DFT results

Within r2SCAN+rVV10, for the best-conducting or the mean polarisation, monoclinic YCCl [C2/m, no. 12] is found to have a ħω_p of the lowest plasmon (most conductive polarisation or polarisation average) of 2.55 eV. Within r2SCAN, for the best-conducting or the mean polarisation, cubic Mg3Ag [Fm-3m, no. 225] is found to have a ħω_p of the lowest plasmon (most conductive polarisation or polarisation average) of 11.17 eV. CsTh2Te6 [Amm2] was studied in r2SCAN+rVV10, for the best-conducting or the mean polarisation (remark: above a zero of ε1 at 2.18 eV that is too damped to count), where its ħω_p of the lowest plasmon (most conductive polarisation or polarisation average) equals 11.79 eV. orthorhombic Lu2HfSe4 [Cmmm, no. 65] was studied in r2SCAN+rVV10, for the best-conducting or the mean polarisation (remark: above a zero of ε1 at 1.79 eV that is too damped to count), where its ħω_p of the lowest plasmon (most conductive polarisation or polarisation average) equals 19.47 eV.